First-principles data

Calculations on Sn$_2$SrSe$_3$(10$\bar{1}$0) (P$\bar{3}$m1) (7.4-Å-thick slab) with DFT (PBEsol) yield an electron affinity of 4.45 eV.

Calculations on HgCd$_2$S$_2$Te (Imm2) with r2SCAN meta-GGA (remark: doubtful) yield a hole mass (harmonic mean over directions) of 0.175 m_e.

With DFT (PBEsol), we obtain for BiAgPdNi$_5$ (Amm2) a volume of 13.2 Å³ per atom.

With DFT-LDA, we obtain for HfZrAg (P4/mmm) a density of states within about 0.2 eV of the Fermi level of 0.537 states/eV per atom.

Calculations on RhNb(010) (P2$_1$/m) (9.1-Å-thick slab) with optPBE-vdW yield a work function of 4.70 eV.

With r2SCAN meta-GGA, we obtain for PtSn$_2$Hf$_2$Se$_{10}$ (Cm) (remark: doubtful: it includes the strain energy of another functional's geometry) an energy of formation of -0.86 eV per atom.

With DFT (PBEsol), we obtain for Rb$_2$SiH$_5$F(100) (I4mm) (5.7-Å-thick slab) a surface energy of 0.19 J/m².

With SevenNet-l3i5 (machine-learned potential), we obtain for the $\mathrm{P_{Te}}$ defect in Nb$_5$Te$_4$ (I4/m) (1 in every 12 substituted) a substitution energy of -1.06 eV.